Simulation summary

According to r2SCAN+rVV10//rev-vdW-DF2, SiClOCH(CH₃)₂ on Si/Ti-terminated Ti₅Si₃(0001) (remark: the same calculation in rev-vdW-DF2 missed its lab check; run without spin, with rev-vdW-DF2's change with spin added; the program warned about an electronic state) has a ΔEf (references: CH₄(g), H₂O(g), SiH₄(g), HCl(g), H₂(g)) of -1.69 eV.

At the r2SCAN+rVV10//rev-vdW-DF2 level, CHCHCHCH on the Al-terminated (101̄1) surface of Ni₂Al₃ (remark: the same calculation in rev-vdW-DF2 missed its lab check) shows a ΔEf [CH₄(g)/H₂(g) reference] of 4.34 eV.

According to DFT-HSE06, interstitial hydrogen in amorphous indium tungsten oxide (In:W = 5:1) (site-averaged over 3 sites (3 In around each), EF = CBM, vs ½H₂) (remark: a learned potential made the glass; not checked against measurements; single trapped electrons weren't searched, and may be lower in hybrids) has an energy of formation at charge -1, taking only the hydride form for charge -1 of 0.95 eV.

At the HISS level, an O interstitial near where Al₂O₃ meets the (0001) face of GaN (0.1 Å into the amorphous Al2O3 from interface 2, the N face, (000-1), of GaN against Al2O3, bonded to 3 Al at charge 0, bonded to 3 Al at charge -2, Fermi level at the VBM of GaN, against O2 molecules) (remark: one site in one model; includes a wider rearrangement of the stack; the defect moves or rebonds away from this site; not converged with the cell's size; its depth differs with its charge; not checked against measurements) shows an E_form(q = -1) of 2.92 eV and an E_form(q = -2) of 4.30 eV.

At the HISS level, O-site N near the a-Al₂O₃/a-InGaZnO₄ interface (5.2 Å into the amorphous Al2O3 from interface 2, at a site bonded to 3 Al, Fermi level at the VBM of amorphous InGaZnO4, against N2 molecules and O2 molecules) (remark: one site in one model; includes a wider rearrangement of the stack; not converged with the cell's size; an unsure charge correction; not checked against measurements) shows an E_form(q = +5) of -7.09 eV and an E_form(q = +3) of -1.75 eV.

According to DFT-HSE06, vacant Ga site near the interface of pseudomorphic Al₀.₅Ga₀.₅N on GaN(0001) (3.6 Å into GaN off interface 1, the Ga polar face (0001) of GaN abutting Al₀.₅Ga₀.₅N, 4 N bonds, Fermi level at the valence-band edge of GaN, Ga referenced to α-Ga) (remark: one site in one model; a broken-symmetry spin state; a hybrid's energy for a metal is a doubtful reference; not checked against measurements) has an E_form(q = +1) of 7.14 eV.

At the DD-PBE0 level, F on O's site in amorphous Ga-Zn oxide (Ga:Zn = 1:2) (at an O site originally bonded to Ga at 1.77 Å, Zn at 1.90 Å, Zn at 1.96 Å, Fermi level at the conduction band minimum, against ½F2 and ½O2) (remark: a learned potential made the glass; not checked against measurements; one site in one model; the ion has left its site, so it's more like an interstitial near a neutral vacancy) shows an E_form, charge state -1 of -0.14 eV.

At the r2SCAN+rVV10//rev-vdW-DF2 level, CHOH on Ir(100) (remark: the same calculation in rev-vdW-DF2 missed its lab check) shows a formation energy taking CH₄(g), H₂O(g) and H₂(g) as reference states of 0.66 eV.

According to optB88-vdW//rev-vdW-DF2, NH₂ on the (0001) surface of ruthenium precovered with 13.8 oxygen atoms per nm² (1.02 nm² surface supercell) (remark: the same calculation in rev-vdW-DF2 missed its lab check on clean surfaces; the layer rearranges into a higher form than its reference, and a lower one may exist) has a ΔEf [NH₃(g)/H₂(g) reference] of 0.40 eV and a change in adsorption energy relative to the clean surface (positive = weaker binding) of 1.13 eV.

According to RPBE//rev-vdW-DF2, Ni(tmeda)Cl adsorbed on Ni/Si-terminated NiSi(010) (axes b < a < c) (tmeda: tetramethylethylenediamine) (remark: the same calculation in rev-vdW-DF2 missed its lab check; may include a sideways shift of the top layer, which this method favours) has a formation energy E_f with respect to solid nickel and gaseous CH₄, NH₃, HCl and H₂ of 6.04 eV.

According to HISS, Ga on As's site near the interface of Al2O3 on As-terminated GaAs(001) (9.4 Å into the GaAs from interface 2, the lower As-terminated (001) face of GaAs against Al2O3, at a site bonded to 4 Ga, Fermi level at the VBM of GaAs, against α-Ga and grey As) (remark: one site in one model; a hybrid's energy for a metal is a doubtful reference; not checked against measurements) has an E_form(q = -2) of 4.21 eV.

At the rev-vdW-DF2 level, CH₂CHCH₂* on Si-terminated RhSi(011) (MnP prototype, b < a < c) at a preadsorbed Si coverage of 10.1 nm⁻² (1.58 nm² surface supercell) (remark: this method missed its lab check on clean surfaces; the surface itself rearranges; an adsorbed state may be short-lived; the search may have missed a lower arrangement of the layer) shows a ΔEf [CH₄(g)/H₂(g) reference] of 1.88 eV and a change in adsorption energy relative to the clean surface (positive = weaker binding) of -0.28 eV.